Computed values

At the r2SCAN level, Mo2Mn6C3 (P-3m1) shows a heat of formation of -0.04 eV per atom.

At the r2SCAN level, Cr2CoGa (Pmma) shows a heat of formation of -0.05 eV per atom.